- orthorhombic Nb12ZnAl3 (No. 47): r2SCAN Nb–Nb nearest-neighbor distance 2.55 angstrom, NN Nb–Al separation 2.88 angstrom, NN Nb–Zn separation 2.89 angstrom
- monoclinic CdBeSe2 (No. 8): HSE06 calculated minimum direct band gap 2.46 eV, calculated band gap including spin-orbit coupling 2.40 eV
- CaNiCu2 (R-3m): r2SCAN nickel 3d occupation number per atom 9.0, occupied Ni 3d band center relative to the Fermi level -1.43 eV, copper 3d occupation number per atom 9.8, occupied Cu 3d band center relative to the Fermi level -3.20 eV
- Au5GaSn4 (P1): r2SCAN density of states at the Fermi level 0.37 per eV per atom
- rhombohedral Sc4NiAu2Zn (No. 166): r2SCAN atomic volume 18 A^3/atom
- monoclinic TlHg3Cl7 (No. 12): r2SCAN+rVV10 valence-band density-of-states effective mass 2.1 m₀, valence-band effective DOS at 300 K 7.7e+19 per cm³, energy offset between the first and second valence bands 0.33 eV
- orthorhombic La2RhIrGe2 (No. 26): r2SCAN shear modulus of elasticity 34.4 GPa, Young's modulus (Y) 93.2 GPa, Poisson's ratio 0.35, theoretical density 9.57 g/cm^3, bulk modulus −V(∂P/∂V) 106 GPa, universal anisotropy factor A_U 0.44
- tetragonal Y2AuZn7 (No. 115): r2SCAN unscreened Drude plasma energy 5.96 eV, lowest of the three principal unscreened plasma energies 5.31 eV, lowest plasmon frequency 12.75 eV, plasmonic quality factor −ε_1/ε_2 at 633 nm 1.3, solar absorptance at zero transmittance 29 %, VLT (10 nm film) 47 %